Calculated properties

PBEsol run on Al2InY4N7 in R3m finished: calculated E_g^dir = 1.361 eV